Simulation summary

compound & space group & system & theory & remark & result & measured \\
\hline
1T-NbS2 & P-3m1, #164 & - & PBE+D3(BJ) & - & V/N 18.3 Å^3/atom & - \\
Cs2SnI6 & Fm-3m & (111) surface, 13.9 Å film & r²SCAN & doubtful: it includes the strain energy of another functional's geometry & specific surface energy 0.06 J m-2 & - \\
In2Ga4Al6As3P9 & P1 & - & r²SCAN & doubtful: it includes the strain energy of another functional's geometry & mixing enthalpy with respect to P1 InGa2Al3As6 and P1 InGa2Al3P6 4.220 meV per atom & - \\
CuSnO2 & P4mm & sheet, 3 layers & PBE+D3(BJ) & - & mean distance to the closest neighbouring atom 2.028 Å; vertical distance between the top and bottom atoms 9.982 Å; mean layer spacing 4.225 Å & - \\
InAs & Pa-3, #205 & (001)-oriented surface, 3.7-Å-thick slab & GGA-PBE & doubtful: it includes the strain energy of another functional's geometry & specific surface energy 0.22 J m-2 & InAs (F-43m): surface energy 0.43 J/m² (single crystal, (110) face, indentation) \\
GeSi5 & I-4m2, #119 & (100)-oriented surface, H-terminated 7.7 Å slab & WC & doubtful: it includes the strain energy of another functional's geometry & surface energy referenced to the bulk and molecular H2 0.198 J m-2 & - \\
InSe & Pnnm, #58 & (010)-oriented surface, 11.1-Å-thick slab & WC & doubtful: it includes the strain energy of another functional's geometry & specific surface energy 0.57 J m-2 & - \\
akimotoite (MgSiO3) & R-3 & (0001) surface, 13.7 Å film & GGA-PBE & - & specific surface energy 0.98 J m-2 & - \\